crystal & system & functional & remark & result \\
\hline
a free-standing (101) film of 8 cation layers cut from polar orthorhombic (Pca21) Hf0.5Zr0.5O2 & polar axis c, Hf and Zr in alternate planes, with 2 H2O taken up on each face per 37 Å² cell & r2SCAN+rVV10 & not checked against measurements; includes the effect of the field from its faces' net charge; it may have no barrier to the lower form; only metastable & surface excess energy per unit area relative to the parent crystal and gaseous H2O at 0 K, averaged over both sides 0.614 J m-2; ΔE vs. bulk m-phase (P21/c) and free H2O at 0 K 215.0 meV per cation; E − E_min (E_min: lowest energy found for this film) 99 meV per cation \\
a free-standing (101) film of 8 cation layers cut from polar orthorhombic (Pca21) HfO2 & polar axis c, at -1.5% biaxial strain, bare, faces named by its polarization as cut & r2SCAN+rVV10 & not checked against measurements; the film left that phase as it relaxed, and what it became depends on the search & (E_slab − N·E_bulk)/(2A), with E_bulk at the same strain as the slab 2.316 J m-2; total energy minus that of the strain-free bulk P21/c structure 703.1 meV per cation; vacuum level (VL) offset of the +P face with respect to the −P face 0.00 eV \\
freestanding ZrO2 membrane with (100) faces and 4 cation layers, derived from the tetragonal P42/nmc polymorph & indices defined for lattice constants 3.6, 3.6, 5.2 Å, nothing adsorbed & LDA on r2SCAN+rVV10 geometries & not checked against measurements; the film left that phase as it relaxed, and what it became depends on the search & surface excess energy per unit area relative to the parent crystal, averaged over both sides 1.325 J m-2; energy above the bulk monoclinic (P21/c) polymorph 828.5 meV per cation; size of the vacuum-level shift from one face to the other 0.00 eV \\